Computed values

According to r2SCAN+rVV10 with HSE06 band edges, a tellurium-site vacancy in tetragonal Cu2InAlTe4 [I-42m, no. 121] (remark: further charges may be stable) has a transition level above valence band (0/-2) of 1.07 eV and a transition level below conduction band (0/-2) of 0.12 eV. According to r2SCAN with HSE06 band edges, an oxygen-site vacancy in monoclinic Ca2V2O7 [C2/m, no. 12] (site 2c at 0 0 0.5) (remark: further charges may be stable) has a transition level above valence band (+2/+1) of 3.41 eV and a transition level below conduction band (+2/+1) of 1.37 eV. At the HSE06 hybrid DFT level, the copper-silicon pair (Cu_i–Si_Hf) in m-HfO2 shows a transition level above valence band (+3/+2) of 0.65 eV, a transition level below conduction band (+3/+2) of 5.04 eV, a transition level above valence band (+2/+1) of 2.54 eV, a transition level below conduction band (+2/+1) of 3.15 eV, a transition level above valence band (+1/0) of 4.12 eV and a transition level below conduction band (+1/0) of 1.57 eV. According to r2SCAN meta-GGA, the tin-magnesium pair (Sn_Ga–Mg_Ga) in β-Ga2O3 [C2/m, no. 12] has a transition level above valence band (+1/0) of -0.07 eV. At the DD-RSH-CAM level, a substitutional lanthanum impurity at the strontium site in orthorhombic Sr2MgBiSb [Cmc21, no. 36] (site 4a at 0 0.03 0) shows a transition level above valence band (+1/0) of 1.23 eV and a transition level below conduction band (+1/0) of 0.02 eV. At the HSE06 hybrid DFT level, a nitrogen-site vacancy in wurtsalt ZnZrN2 (site 1c at 2/3 1/3 0.19) (remark: further charges may be stable) shows a transition level above valence band (0/-1) of 2.76 eV, a transition level below conduction band (0/-1) of 0.45 eV, a transition level above valence band (-1/-3) of 3.01 eV and a transition level below conduction band (-1/-3) of 0.20 eV. According to HSE06 hybrid DFT, a substitutional vanadium impurity at the lithium site in triclinic Cs3LiTi7O16 [P1, no. 1] (remark: further charges may be stable) has a transition level above valence band (+4/+3) of 1.63 eV, a transition level below conduction band (+4/+3) of 2.93 eV, a transition level above valence band (+3/+2) of 2.27 eV, a transition level below conduction band (+3/+2) of 2.28 eV, a transition level above valence band (+2/+1) of 3.94 eV and a transition level below conduction band (+2/+1) of 0.62 eV. According to DD-RSH-CAM, Nb on W's site in β-La2WO6 [P212121] (site 4a at 0.05 0.73 0.82) has a transition level above valence band (+3/+2) of 1.16 eV, a transition level below conduction band (+3/+2) of 4.63 eV, a transition level above valence band (0/-1) of 1.97 eV and a transition level below conduction band (0/-1) of 3.82 eV.